{"formula": "In3Al2GaSe6", "case": "nanosheet", "xc": "DFT (PBE)", "remark": "doubtful: it includes the strain energy of another functional's geometry", "mixing energy relative to isostructural InGaSe2 and InAlSe2 sheets [meV atom⁻¹]": -8.678}
{"formula": "In2Al3P3As2", "sg": "No. 160", "xc": "PET-MAD-S 1.6 (machine-learned potential)", "lowest zone-center optical phonon frequency (negative if imaginary) [cm-1]": 42.66}
{"formula": "CdO (cadmium monoxide)", "sg": "No. 216", "case": "(110)-oriented surface, t_film = 10.9 Å", "xc": "PBE+D3(BJ)", "VBM depth below vacuum [eV]": 5.67}
{"formula": "hexagonal-diamond Ge", "sg": "P63/mmc", "case": "(11-20) surface, 6.0 Å film, hydrogen-capped", "xc": "DFT (PBE)", "VBM depth below vacuum [eV]": 4.99}
{"formula": "(001) rocksalt zirconium(III) nitride surface", "sg": "No. 225", "case": "t_film = 4.6 Å", "xc": "r2SCAN meta-GGA", "γ_surf [J/m2]": 1.58}
{"formula": "TaSnSe4", "sg": "P-3m1", "case": "In substituting for Ta, 1 in 4", "xc": "r2SCAN+rVV10", "density of electronic states g(E) within roughly 0.4 eV on either side of the Fermi level [states/eV per atom]": 0.224}
{"formula": "PtSSe", "case": "sheet", "xc": "DFT (PBEsol)", "remark": "doubtful", "VBM depth below vacuum [eV]": 6.32}
{"formula": "NbP2 (niobium diphosphide)", "sg": "No. 12", "case": "(100)-oriented surface, t_film = 15.4 Å", "xc": "r2SCAN meta-GGA", "γ_surf [J/m2]": 2.30}
{"formula": "Pb4SSe3", "sg": "No. 12", "xc": "MACE-MPA-0 (machine-learned potential)", "mean atomic volume [Å³ per atom]": 29.5}
{"formula": "NbW3S7Se", "sg": "Pm", "xc": "optB88-vdW", "density of electronic states g(E) within roughly 0.4 eV on either side of the Fermi level [states/eV per atom]": 0.237}
{"formula": "Al2SeS", "case": "I substituting for Se in a sheet, 1 in 9", "xc": "DFT (PBEsol)", "remark": "doubtful: the moment doesn't fit the electron count, so bands are partly filled on this k-mesh", "total spin moment ms of the cell [Bohr magnetons]": 0.778, "largest single-site spin moment (m_max) [Bohr magnetons]": 0.014}
{"formula": "(110) D03 triiron silicide surface", "case": "t_film = 4.0 Å", "xc": "DFT-LDA", "density of electronic states g(E) within roughly 0.2 eV on either side of the Fermi level [states/eV per atom]": 1.063, "spin polarization ratio near the Fermi energy [%]": -55.11, "largest single-site spin moment (m_max) [Bohr magnetons]": 2.909}